First-principles data

Task: estimate the rev-vdW-DF2//r2SCAN+rVV10 result for the reaction O-[C3H9Si]* + HfCl4 → O-HfCl3* + [C3H9Si]Cl at a full inhibitor layer of (dimethylamino)trimethylsilane (bound by SiMe3(NMe2) + H* → SiC3H9* + C2H7N; 3.1 per nm²) on (-111) facet of monoclinic HfO2 bearing 2.3 terminal and 2.3 bridging hydroxyl (OH) groups per square nanometer (1.31 nm² of surface per supercell) (remark: not checked against measurements).
Answer: ΔE, separated reactants → separated products -0.48 eV

Task: estimate the rev-vdW-DF2//r2SCAN+rVV10 result for the reaction Ru(tmm)(CO)3 → Ru(tmm)(CO)2* + CO (Ru(tmm)(CO)3 = tricarbonyl(trimethylenemethane)ruthenium) at a full inhibitor layer of ethanol (bound by EtOH + OH* → C2H5O* + H2O; 5.7 per nm²), less one molecule per cell, on wurtzite CoO(0001) with 5.7 bridging OH per nm² (a model of cobalt's native oxide) (1.40 nm² cell) (remark: not checked against measurements; this method nearly closes the oxide's gap).
Answer: reaction energy from the separated reactants to the adsorbed products 2.05 eV and ΔE, separated reactants → separated products 2.06 eV

Q: What does r2SCAN+rVV10 give for the reaction Ru(tmm)(CO)3 → Ru(tmm)(CO)2* + CO (Ru(tmm)(CO)3 = tricarbonyl(trimethylenemethane)ruthenium) at a full inhibitor layer of 3-hexyne (bound by hexyne + H* → C6H11*; 3.1 per nm²), less one molecule per cell, on O-covered TiN(111) (1 ML O in the sites the next N layer would occupy), 1/3 of the O carrying H (1.62 nm² of surface per supercell) (remark: not checked against measurements; a spectator ligand has slipped on or left its metal)?
A: The ΔE, separated reactants → separated products is 2.63 eV.

Q: What does ωB97M-V//r2SCAN+rVV10 give for the reaction O-H* + AlHMe2 → O-AlHMe* + CH4 (AlHMe2 = hydridodimethylaluminium) on OH-terminated amorphous SiO2 (4.1 OH nm⁻²) (1.45 nm² of surface per supercell) (remark: not checked against measurements; one patch of a glass that a learned potential made; the gaseous product is hardly bound there; the slab has a lower form)?
A: The reaction energy from the separated reactants to the adsorbed products is -2.10 eV.